Computed values

Q: What does r2SCAN+rVV10 with HSE06 band edges give for the Ti2AlN(0001)/magnesium oxide (100) contact (remark: this method failed a lab check: a barrier's change between two metals on one substrate)?
A: The n-type Schottky barrier height is 2.52 eV and the p-type Schottky barrier height is 4.17 eV.

Task: estimate the r2SCAN+rVV10 with HSE06 band edges result for the aluminum(111)/strontium nitride iodide (10-14) contact (remark: this method failed a lab check: a barrier's change between two metals on one substrate).
Answer: n-type Schottky barrier height 0.776 eV and p-type Schottky barrier height 2.02 eV